First-principles data

(110)-oriented tetragonal Ni3Co surface [P4/mmm, no. 123], 6.9 Å thick by PBEsol → DOS near E_F (about ±0.2 eV) 1.470 states/eV per atom, spin polarization near the Fermi level -74.18 %, largest atomic spin magnetic moment 1.869 μ_B